Cs4RhO4 in C2/m, no. 12, substitutional phosphorus on the oxygen site (P_O), 1 in every 16 substituted / r²SCAN+rVV10 / net μ_spin per cell: 9 μB / highest spin moment of any atom: 1.460 μB
Ni3S4 in Fd-3m / GGA-PBEsol / DOS near E_F (about ±0.4 eV): 0.607 states/eV per atom
TaMnNiRh5 in Pmmm, no. 47 / PBEsol+SOC / DOS near E_F (about ±0.4 eV): 1.009 states/eV per atom / highest spin moment of any atom: 3.317 μB / highest atom-resolved orbital moment m_L in absolute value: 0.037 μB
Zr2Au2AlGa in P-4m2, no. 115 / r²SCAN / VRH shear modulus G: 57.25 GPa / VRH-averaged elastic modulus E: 149.5 GPa / ΔE_mix vs. F-43m ZrAuGa and F-43m ZrAuAl: -0.403 meV/atom / Poisson's ratio ν_H in the Hill approximation: 0.305 / v_L (polycrystal): 4.757 km s⁻¹ / polycrystalline transverse sound velocity: 2.518 km s⁻¹
GaAl5GeBN8 in Fmm2, no. 42, far configuration / r²SCAN / lattice constant a: 12.13 angstrom / b-axis length: 12.53 angstrom / c: 8.522 angstrom / d_min(Ge–Ge): 4.046 angstrom
TiPdAu in I4mm, no. 107, (100) surface, 8.3 Å thick layer / PET-OMAD-S (machine-learned potential) / specific surface energy: 2.22 J/m²
α-Ta2C, substitutional germanium on the tantalum site (Ge_Ta), 1 in every 18 substituted / GGA-PBEsol / DOS near E_F (about ±0.4 eV): 0.276 states/eV per atom
Cu4In4TeSe3S4 in P1 / GGA-PBEsol / cell volume per atom: 22.9 Å³ per atom
La2AuGa7 in P-4m2, Cu substituting for Au, 1 in 4 / r²SCAN / lattice constant a: 4.395 angstrom / c: 10.44 angstrom / average of the 4 shortest interatomic distances from the doping site: 2.507 angstrom / volumetric strain based on volume per atom: -0.893 %
V2Se in P4/nmm, no. 129 / PET-OMAD-S (machine-learned potential) (remark: doubtful: it includes the strain energy of another functional's geometry) / formation energy per atom: -0.51 eV/atom
CuPtSb in F-43m, no. 216 / PET-OMAD-S (machine-learned potential) / cell volume per atom: 18.6 Å³ per atom
NaYTl2Cl6 in R-3, no. 148, (11-20) surface, 11.3 Å thick layer / HSE / VBM depth below vacuum: 7.54 eV
Cr3GaC in Cmcm, no. 63, neutral gallium vacancy (V_Ga), cell size N_atoms = 30 / GGA-PBEsol (remark: doubtful) / DOS near E_F (about ±0.4 eV): 0.987 states/eV per atom / spin polarization near the Fermi level: 5.54 % / net μ_spin per cell: 3.153 μB / highest spin moment of any atom: 0.953 μB
lithium niobate-type ZnGeO3 / DFT-LDA / effective mass of electrons: 0.24 m0
NiBiAsO5 in P-1, no. 2, substitutional cobalt on the nickel site (Co_Ni), 1 in every 4 substituted / r²SCAN / net μ_spin per cell: 9 μB / highest spin moment of any atom: 2.636 μB
HfOsAs in P31m, no. 157, neutral hafnium vacancy (V_Hf), cell size N_atoms = 27 / GGA-PBEsol / average nearest-neighbor outward relaxation at the defect site: -0.003 angstrom / displacement d_max of the most displaced host atom: 0.578 angstrom